r²SCAN predicts that TiFeNiRh (Pmmm) has a formation energy of -0.4 eV/atom.